Calculated properties

According to MS2, the (100) surface of LaTe2 (lanthanum ditelluride) (space group Pma2, #28) (11.3 Å film) (remark: doubtful: it includes the strain energy of another functional's geometry) has a surface energy of 0.72 J/m2. According to revPBE+D3(BJ), the (010) surface of MgZnO2 (space group Pmc21, #26) (11.2 Å film) (remark: doubtful: it includes the strain energy of another functional's geometry) has a surface energy of 1.76 J/m2. According to SevenNet-l3i5 (machine-learned potential), the (110) surface of TiMoN (space group Imma, #74) (5.9 Å film) has a surface energy of 2.16 J/m2. According to PBE0@PBE, the (110) surface of HfSnS4 (space group I41/a, #88) (6.6 Å film) has an electron affinity of 4.95 eV. At the DFT-LDA level, a (0001) surface slab of Mn3Ir (about 8 Å thick, with Al for the outermost Mn) shows a density of states within about 0.2 eV of the Fermi level of 0.862 states/eV per atom. In experiments on SnS2 (P-3m1), the formation enthalpy is -40 kcal/mol (berndtite). At the PET-OMat-S+D3(BJ) (machine-learned potential) level, 2H-tin disulfide (space group P-3m1, #164) shows a formation energy of -0.55 eV/atom. At the HSE03 level, a 2D slab of MoSe2 (molybdenum diselenide) shows a calculated widest gap near the Fermi level of 1.962 eV and a calculated gap between filled and empty levels of 1.962 eV. According to rev-vdW-DF2, a neutral Ga vacancy (site 2 of 2) in Sc3Ga2AlN6 (space group Cm) (36-atom cell) has a largest spin moment on one atom of 0.449 μB. At the DFT-LDA level, a sheet of Sn2S3Se (space group Pm) (1 layer) (remark: doubtful) shows a mean electron effective mass of 0.35 m_e. According to GGA-PBE, substitutional Al on the Pb site in Pb2GeSi5 (space group Cmm2, #35) (25% Al) has a density of states within about 0.4 eV of the Fermi level of 0.203 states/eV per atom. At the GGA-PBEsol level, the (010) surface of scotlandite (lead sulfite) (5.3 Å film) shows an ionization energy of 6.21 eV. According to GGA-PBE, the (100) surface of RuCuAl4 (space group P4/nmm, #129) (4.1 Å film) has a density of states within about 0.2 eV of the Fermi level of 0.603 states/eV per atom. At the GGA-PBEsol level, Fe6CoPtPd2Ni2 (space group Cm, #8) shows a mean distance from Pt to its 12 nearest neighbours of 2.591 Å and a mean distance from Co to its 12 nearest neighbours of 2.562 Å. According to GGA-PBEsol, neutral interstitial Cu in HgZnO2 (space group R3m, #160) (28-atom cell) has a calculated gap between filled and empty levels of 0.000 eV. According to PET-MAD-S 1.6 (machine-learned potential), Li2AgF5 (space group Cmcm, #63) has a formation energy of -2.15 eV/atom. At the r²SCAN level, RhAl3 (space group P4/mmm, #123) shows a density of states within about 0.4 eV of the Fermi level of 0.373 states/eV per atom. According to GGA-PBEsol, the (100) surface of GeSc2Se2Te2 (space group Imm2, #44) (11.2 Å film) has an electron affinity of 4.23 eV. At the GGA-PBE level, substitutional Fe on the Co site in rutile cobalt(II) fluoride (1 in 8) shows a lattice constant a of 4.738 Å, a lattice constant c of 3.230 Å, a mean distance from the doped site to its 6 nearest neighbours of 2.069 Å and a change in volume per atom of 0.447 %. At the GGA-PBE level, InGa4AlN6 (space group P3m1, #156) shows a lattice constant a of 3.259 Å and a lattice constant c of 15.99 Å. According to DFT-LDA, Ta2HfC3 (space group I4/mmm, #139) (remark: doubtful) has a density of states within about 0.4 eV of the Fermi level of 0.292 states/eV per atom. At the HSE06@PBE level, a 2D slab of CaH4CdO4 (space group P2/m, #10) (2 layers) shows an electron affinity of 1.53 eV. According to PET-OMat-S (machine-learned potential), the neutral Pd vacancy in beta-MgPd3 (32-atom cell, Pd-rich) has a formation energy of 1.27 eV. According to DFT-LDA, a (10-10) surface slab of MoP (molybdenum phosphide) (about 8 Å thick, with C for the outermost P) has a mean distance to the nearest neighbour of 2.269 Å, a height between the outermost atoms of 6.160 Å and a distance from a replaced site to the nearest atom of the rest of the film of 2.143 Å. At the HSEsol level, a neutral Li interstitial in K4ZnAs2 (space group R-3m) (28-atom cell) (remark: doubtful) shows a net spin moment of the cell of 1 μB. At the GGA-PBE level, the (110) surface of CsRbFCl (space group P4mm, #99) (6.3 Å film) shows an electron affinity of 1.17 eV. According to GGA-PBE, the neutral S vacancy (site 2 of 3) in 6H-zinc sulfide (space group P63mc, #186) (36-atom cell) has a mean outward shift of the defect site's first shell of neighbours of -0.155 Å and a largest shift of a host atom of 0.775 Å. According to r²SCAN, Li substituting for Cu in MgCuAl2 (space group Cmcm) (12.5% Li) has a lattice constant a of 3.998 Å, a lattice constant b of 9.243 Å, a lattice constant c of 7.066 Å, a mean distance from the doped site to its 9 nearest neighbours of 2.645 Å and a change in volume per atom of 0.888 %. According to GGA-PBE, CaSiGe (space group P3m1, #156) has a volume of 22.7 Å³/atom. As measured, CrSi2 (P6222) has a work function of 3.9 eV (approximate mid-value of reported values). At the GGA-PBE level, the (0001) surface of C40 chromium disilicide (space group P6222, #180) (6.4 Å film) (remark: doubtful) shows a work function of 4.27 eV. At the GGA-PBE level, the neutral Se vacancy (site 2 of 4) in Hf3SSe4Te (space group P3m1, #156) (36-atom cell, from the pure elements) (remark: doubtful: it includes the strain energy of another functional's geometry) shows a formation energy of 3.70 eV. At the GGA-PBEsol level, substitutional Sb on the Sn site in SnSi3C2Ge2 (space group P3m1, #156) (1 in 4) shows a substitution energy of 1.39 eV. According to GGA-PBEsol, the (10-10) surface of Li2ZrF6 (lithium hexafluorozirconate) (space group P-31m, #162) (12.9 Å film) has an ionization energy of 8.79 eV.